Calculated properties

With r2SCAN+rVV10, we obtain for Co(CO)₃(NO) adsorbed on Si(100)-(2×1) with one OH and one H per dimer, all OH on the same side of the row (coverage 0.85 per nm², reacted: CoC3HNO4 (with H from the surface, on Si)) (remark: not checked against measurements; other products may be lower) an energy of reactive adsorption from the gas phase, negative for exothermic adsorption of -1.89 eV.

Calculations on butanal adsorbed on α-cristobalite SiO2(101) with 2.4 OSiMe3 and 2.4 OH per nm² (coverage 0.61 per nm², reacted: C5H11O (with CH3 from the surface, on Si)) with r2SCAN+rVV10 (remark: not checked against measurements; one of several forms of this termination; other products may be lower) yield an energy of reactive adsorption from the gas phase, negative for exothermic adsorption of -1.93 eV.

With rev-vdW-DF2//r2SCAN+rVV10, we obtain for SiMe3(OMe) adsorbed on bare α-Al2O3(0001) (coverage 0.73 per nm², reacted: split into SiC3H9O (on Al and O) and CH3 (on Al), 1 Si-C bond opened) (remark: not checked against measurements; other products may be lower) an energy of reactive adsorption from the gas phase, negative for exothermic adsorption of -1.87 eV.

With HSE06-D3//r2SCAN+rVV10, we obtain for GeCl₄ bound to hydroxylated monoclinic HfO₂(1̄11), areal OH densities: terminal 2.3/nm², bridging 2.3/nm² (coverage 0.76 per nm², reacted: split into GeCl3 (on Hf and O) and Cl (on Hf), 1 Ge-Cl bond opened) (remark: not checked against measurements; other products may be lower) an energy of reactive adsorption from the gas phase, negative for exothermic adsorption of -2.16 eV.